When the Al-O pair (Al_Ga–O_i) in β-gallium oxide [C2/m, No. 12] (charge 0, at a 6-fold site of Ga and a 3-fold site of O, C1 symmetry, atom: the defect's O, with 1 O and 1 Ga as neighbours) is calculated with r2SCAN, the O–O–Ga bond angle is 105 °.